First-principles data

| Crystal | Space group | System | Theory | Remark | Result |
|---|---|---|---|---|---|
| cubic SrTiO3 | Pm-3m | C_i defect, μi = μi(pure element) for every species | HSE06 | the perfect host is probably unstable at 0 K; a lower state may be missing; not checked against measurements | defect formation energy E^f for a mid-gap Fermi level 0.12 eV; lowest-formation-energy charge state at midgap 4 e; formation energy in the +4 charge state with the Fermi level at the valence band maximum -6.54 eV |
| romarchite (SnO) | - | Pt_Sn defect, μi = μi(pure element) for every species | rev-vdW-DF2 with HSE06 band edges | an unsure finite-size correction; not checked against measurements | defect formation energy E^f for a mid-gap Fermi level 3.00 eV; lowest-formation-energy charge state at midgap 0.00 e |
| ZB GaAs | - | Ar_i defect, μi = μi(pure element) for every species | r²SCAN with HSE06 band edges | a lower state may be missing; not checked against measurements | defect formation energy E^f for a mid-gap Fermi level 4.79 eV; lowest-formation-energy charge state at midgap 0.00 e |
| ZnInGaO4 | R3m | Nb_Zn defect, μi = μi(pure element) for every species | rev-vdW-DF2 with HSE06 band edges | an unsure finite-size correction; not checked against measurements | defect formation energy E^f for a mid-gap Fermi level -5.07 eV; lowest-formation-energy charge state at midgap 3 e |
| PbZrO3 | Pbam | Ba_Pb defect, Wyckoff 4h site, 8 O neighbours at 2.73 Å on average, chemical potentials of the pure elements | rev-vdW-DF2 with HSE06 band edges | not checked against measurements | defect formation energy E^f for a mid-gap Fermi level -4.21 eV; lowest-formation-energy charge state at midgap 0.00 e |
| zinc-blende AlSb | - | Ru_i defect, under the most favourable growth conditions for the dopant, Δμ_Ru = -1.3 eV relative to the elemental phase | r²SCAN+rVV10 with HSE06 band edges | a lower state may be missing; not checked against measurements | defect formation energy E^f for a mid-gap Fermi level 3.16 eV |
| rutile SnO2 | P42/mnm | W on Sn's site, with the pure elements as reservoirs | HSE06 | a hybrid suits this metal reservoir poorly; not checked against measurements | defect formation energy E^f for a mid-gap Fermi level -2.61 eV; lowest-formation-energy charge state at midgap 2 e; formation energy in the +2 charge state with the Fermi level at the valence band maximum -5.47 eV; formation energy in the +1 charge state with the Fermi level at the valence band maximum -3.51 eV |
| w-InN | - | C_i defect, μi = μi(pure element) for every species | HSE06 | an unsure finite-size correction; a lower state may be missing; not checked against measurements | defect formation energy E^f for a mid-gap Fermi level 0.75 eV; lowest-formation-energy charge state at midgap 4 e; formation energy in the +4 charge state with the Fermi level at the valence band maximum -0.61 eV |
| 2H-MoTe2 | P6_3/mmc | C_Te defect, μi = μi(pure element) for every species | HSE06 | not checked against measurements | defect formation energy E^f for a mid-gap Fermi level 2.76 eV; lowest-formation-energy charge state at midgap 0.00 e; formation energy in the 0 charge state with the Fermi level at the valence band maximum 2.76 eV; formation energy in the -1 charge state with the Fermi level at the valence band maximum 3.55 eV |
| wurtzite GaN | P63mc | interstitial Pd, with the pure elements as reservoirs | HSE06 | a lower state may be missing; a hybrid suits this metal reservoir poorly; not checked against measurements | defect formation energy E^f for a mid-gap Fermi level 6.02 eV; lowest-formation-energy charge state at midgap 0.00 e; formation energy in the +2 charge state with the Fermi level at the valence band maximum 4.12 eV; formation energy in the +1 charge state with the Fermi level at the valence band maximum 4.92 eV; formation energy in the 0 charge state with the Fermi level at the valence band maximum 6.02 eV |
| ordered Ga0.125Al0.875N | Cm | Bi_Ga defect, chemically ordered alloy, elemental reservoirs (Δμi = 0 for all species) | rev-vdW-DF2 with HSE06 band edges | not checked against measurements | defect formation energy E^f for a mid-gap Fermi level 5.50 eV; lowest-formation-energy charge state at midgap 0.00 e |
| zinc-blende AlAs | F-43m | Ru on Al's site, with the pure elements as reservoirs | rev-vdW-DF2 with HSE06 band edges | not checked against measurements | defect formation energy E^f for a mid-gap Fermi level 3.00 eV; lowest-formation-energy charge state at midgap 1 e |
| bixbyite In2O3 | - | F_O defect, μi = μi(pure element) for every species | r²SCAN with HSE06 band edges | not checked against measurements | defect formation energy E^f for a mid-gap Fermi level -2.34 eV; lowest-formation-energy charge state at midgap 1 e |
| diamond-cubic Ge | Fd-3m | P on Ge's site, with the pure elements as reservoirs | HSE06 | an unsure finite-size correction; not checked against measurements | defect formation energy E^f for a mid-gap Fermi level 0.43 eV; lowest-formation-energy charge state at midgap 1 e; formation energy in the +1 charge state with the Fermi level at the valence band maximum 0.05 eV |
| zinc-blende Ge0.5Si0.5 | - | Co_Si defect, μi = μi(pure element) for every species | rev-vdW-DF2 with HSE06 band edges | not checked against measurements | defect formation energy E^f for a mid-gap Fermi level 1.52 eV; lowest-formation-energy charge state at midgap 0.00 e |
| ferroelectric LiTaO3 | - | Cl_i defect, μi = μi(pure element) for every species | HSE06 | a lower state may be missing; not checked against measurements | defect formation energy E^f for a mid-gap Fermi level 4.36 eV; lowest-formation-energy charge state at midgap -1 e; formation energy in the -1 charge state with the Fermi level at the valence band maximum 7.10 eV |
| C | Fd-3m | O on C's site, with the pure elements as reservoirs | r²SCAN with HSE06 band edges | a lower state may be missing; not checked against measurements | defect formation energy E^f for a mid-gap Fermi level 5.01 eV; lowest-formation-energy charge state at midgap 0.00 e |
| ordered In0.75Al0.25As | P-43m | C_In defect, chemically ordered alloy, elemental reservoirs (Δμi = 0 for all species) | HSE06 | not checked against measurements | defect formation energy E^f for a mid-gap Fermi level 4.83 eV; lowest-formation-energy charge state at midgap 1 e; formation energy in the +1 charge state with the Fermi level at the valence band maximum 4.32 eV |
| GeSi3 | P-4m2 | Pd on Ge's site, an ordered alloy, with the pure elements as reservoirs | rev-vdW-DF2 with HSE06 band edges | not checked against measurements | defect formation energy E^f for a mid-gap Fermi level 0.75 eV; lowest-formation-energy charge state at midgap 0.00 e |
| 2H-WSe2 | - | Mg_i defect, μi = μi(pure element) for every species | HSE06 | a lower state may be missing; not checked against measurements | defect formation energy E^f for a mid-gap Fermi level 1.06 eV; lowest-formation-energy charge state at midgap 2 e; formation energy in the +2 charge state with the Fermi level at the valence band maximum -0.45 eV; formation energy in the +1 charge state with the Fermi level at the valence band maximum 0.62 eV; formation energy in the 0 charge state with the Fermi level at the valence band maximum 1.92 eV |
| distorted-rutile NbO2 | I4_1/a | Br_O defect, Wyckoff position 16f, coordinated by 3 Nb at 2.04 Å on average, all Δμ = 0 | r²SCAN with HSE06 band edges | a lower state may be missing; not converged with the cell's size; not checked against measurements | defect formation energy E^f for a mid-gap Fermi level 5.36 eV; lowest-formation-energy charge state at midgap 1 e |
| tetragonal PbTiO3 | P4mm | Bi on Pb's site, with the pure elements as reservoirs | HSE06 | not checked against measurements | defect formation energy E^f for a mid-gap Fermi level 0.12 eV; lowest-formation-energy charge state at midgap 1 e; formation energy in the +1 charge state with the Fermi level at the valence band maximum -1.46 eV; formation energy in the 0 charge state with the Fermi level at the valence band maximum 1.30 eV |
| MgAl2O4 spinel | - | Mo_Al defect, μi = μi(pure element) for every species | HSE06 | a hybrid suits this metal reservoir poorly; not checked against measurements | defect formation energy E^f for a mid-gap Fermi level 4.47 eV; lowest-formation-energy charge state at midgap 0.00 e; formation energy in the +3 charge state with the Fermi level at the valence band maximum -1.80 eV; formation energy in the +2 charge state with the Fermi level at the valence band maximum -0.82 eV; formation energy in the +1 charge state with the Fermi level at the valence band maximum 1.22 eV; formation energy in the 0 charge state with the Fermi level at the valence band maximum 4.47 eV |
| zinc-blende ZnSe | - | Mg_i defect, μi = μi(pure element) for every species | rev-vdW-DF2 with HSE06 band edges | a lower state may be missing; not checked against measurements | defect formation energy E^f for a mid-gap Fermi level 0.39 eV; lowest-formation-energy charge state at midgap 2 e |
| MgO | Fm-3m | interstitial As, with the pure elements as reservoirs | r²SCAN with HSE06 band edges | a lower state may be missing; an unsure finite-size correction; not checked against measurements | defect formation energy E^f for a mid-gap Fermi level 11.22 eV; lowest-formation-energy charge state at midgap 3 e |
| cubic Sc2O3 | Ia-3 | interstitial Mg, with the pure elements as reservoirs | r²SCAN with HSE06 band edges | a lower state may be missing; not checked against measurements | defect formation energy E^f for a mid-gap Fermi level -0.07 eV; lowest-formation-energy charge state at midgap 2 e |
| α-CaF2 | - | Na_Ca defect, μi = μi(pure element) for every species | rev-vdW-DF2 with HSE06 band edges | not checked against measurements | defect formation energy E^f for a mid-gap Fermi level 4.08 eV; lowest-formation-energy charge state at midgap -1 e |
| rutile MgF2 | - | As_Mg defect, μi = μi(pure element) for every species | HSE06 | not checked against measurements | defect formation energy E^f for a mid-gap Fermi level 7.19 eV; lowest-formation-energy charge state at midgap 1 e; formation energy in the +1 charge state with the Fermi level at the valence band maximum 2.46 eV; formation energy in the 0 charge state with the Fermi level at the valence band maximum 8.61 eV; formation energy in the -1 charge state with the Fermi level at the valence band maximum 16.10 eV; formation energy in the -2 charge state with the Fermi level at the valence band maximum 24.30 eV |
| cubic Y2O3 | Ia-3 | F_O defect, μi = μi(pure element) for every species | HSE06 | a lower state may be missing; not checked against measurements | defect formation energy E^f for a mid-gap Fermi level -1.21 eV; lowest-formation-energy charge state at midgap 1 e; formation energy in the +1 charge state with the Fermi level at the valence band maximum -4.03 eV; formation energy in the 0 charge state with the Fermi level at the valence band maximum 1.02 eV; formation energy in the -1 charge state with the Fermi level at the valence band maximum 6.67 eV |
| rhombohedral YOF | - | C_O defect, μi = μi(pure element) for every species | rev-vdW-DF2 with HSE06 band edges | not checked against measurements | defect formation energy E^f for a mid-gap Fermi level 9.58 eV; lowest-formation-energy charge state at midgap 1 e |
| 3C-GaP | - | H_i defect, μi = μi(pure element) for every species | rev-vdW-DF2 with HSE06 band edges | not checked against measurements | defect formation energy E^f for a mid-gap Fermi level 1.64 eV; lowest-formation-energy charge state at midgap 1 e |
| B4 ZnO | - | Na_Zn defect, μi = μi(pure element) for every species | r²SCAN with HSE06 band edges | not checked against measurements | defect formation energy E^f for a mid-gap Fermi level 1.54 eV; lowest-formation-energy charge state at midgap -1 e |